Formula; Space group; Case; Method; Néel temperature in the mean-field approximation (linear response) [K]
Ba3TiTc2O9; P-3m1, No. 164; -; r2SCAN linear response, mean field; 861
Rb2BeCo2Se4; P42/nnm; transition: Néel; r2SCAN linear response, mean field; 380
KMn3AsTe2; Immm; transition: Néel; r2SCAN linear response, mean field; 1043
LiRuO3; R32, No. 155; -; r2SCAN linear response, mean field; 1036
BaSrCuHgO4; P4mm, No. 99; transition: Néel; PBE+U linear response, mean field; 399
SnReF8; P4/mmm; transition: Néel; r2SCAN linear response, mean field; 527
NaLiCrAs; P4/nmm, No. 129; -; r2SCAN linear response, mean field; 1277
rhombohedral FeF3; R-3c; transition: Néel; PBE+U linear response, mean field; 562
CoF3; C2/c; transition: Néel; PBE+U linear response, mean field; 520
MnO (manganese(II) oxide); Pbca, No. 61; transition: Néel; PBE+U linear response, mean field; 510
KRuF6 (potassium hexafluororuthenate(V)); R-3m, No. 166; -; r2SCAN linear response, mean field; 10
Tl4Cu2Fe4O9; P-1, No. 2; transition: Néel; PBE+U linear response, mean field; 1164